{"compound": "MoTe3O9", "space_group": "P31c", "method": "DFT (PBEsol)", "G-modulus [GPa]": 36, "E-modulus [GPa]": 85}
{"compound": "LiCuAs2", "space_group": "Pna2_1, orthorhombic", "system": "temperature: 900, bands: hse06, carriers: electrons, doping: 19", "method": "strained cells' levels (r2SCAN, without spin-orbit coupling)", "conduction-band deformation potential [eV]": 1.2}
{"compound": "BiGaSb2O8", "space_group": "C2/c, monoclinic", "method": "DFT (r2SCAN)", "G-modulus [GPa]": 85, "E-modulus [GPa]": 213}
{"compound": "Ag3PbGe4P6", "space_group": "Fmm2, orthorhombic", "method": "hybrid DFT (HSE06)", "calculated bandgap [eV]": 0.86}
{"compound": "ZrPdPb", "space_group": "F-43m, cubic", "method": "DFT (r2SCAN)", "cell volume per atom [Å^3/atom]": 22.1}
{"compound": "NiRhIn2", "space_group": "Fm-3m, cubic", "method": "r2SCAN+rVV10", "ρ [g/cc]": 10.34, "atomisation energy per atom [eV per atom]": 4.30, "Fermi-level density of states [per eV per atom]": 0.59}
{"compound": "TiCo2Be", "space_group": "Fm-3m, cubic", "method": "DFT (r2SCAN)", "bulk modulus B [GPa]": 209}
{"compound": "Chevrel-phase Mo3S4", "method": "DFT (r2SCAN)", "ΔEf [eV per atom]": -0.79}
{"compound": "Sc3BeB5", "space_group": "P-62m, hexagonal", "method": "DFT (r2SCAN)", "ρ [g/cc]": 3.44, "atomisation energy per atom [eV per atom]": 5.93, "Fermi-level density of states [per eV per atom]": 0.286}
{"compound": "ZrNb2", "space_group": "P-3m1, trigonal", "method": "DFT (r2SCAN)", "cell volume per atom [Å^3/atom]": 19.5}
{"compound": "As2Se2S", "space_group": "R-3m, rhombohedral", "method": "HSE06+D3", "ε(0)": 368.5}
{"compound": "TlCl3", "space_group": "Fddd, orthorhombic", "method": "hybrid DFT (HSE06)", "calculated bandgap [eV]": 3.38}
{"compound": "HfTa2Nb5", "space_group": "P4/mmm", "method": "DFT (r2SCAN)", "cell volume per atom [Å^3/atom]": 18.5}
{"compound": "TcAlGe", "space_group": "P4/mmm", "system": "(110) surface", "method": "DFT (r2SCAN)", "work function Φ [eV]": 4.26}
{"compound": "NaMoO2", "space_group": "P-1, triclinic", "system": "temperature: 900, bands: hse06, carriers: electrons, doping: 19", "method": "AMSET without the carriers' screening of phonons (r2SCAN's bands fitted to HSE06's, with spin-orbit coupling)", "μe (AMSET, 900 K) [cm2/V·s]": 3, "AMSET-calculated n-type mobility at 900 K along the axis with the second-highest mobility [cm2/V·s]": 2, "Fröhlich scattering fraction for electrons in the impurity-free crystal at 900 K [%]": 97, "1/τ_POP (electrons, pure crystal, 900 K) [per ps]": 354.1, "AMSET carrier mobility at an n-type doping level of 10¹⁹ cm⁻³ and T = 900 K [cm2/V·s]": 2, "electron conductivity σn at 900 K (10¹⁹ electrons/cm³, AMSET) [S/cm]": 4}
{"compound": "cubic Cu2Te", "measured": "Cu2Te (phase not stated): density 7.27 g/cm³, cohesive energy 3.18 eV per atom (heats of formation)", "method": "r2SCAN+rVV10", "ρ [g/cc]": 7.51, "atomisation energy per atom [eV per atom]": 3.48}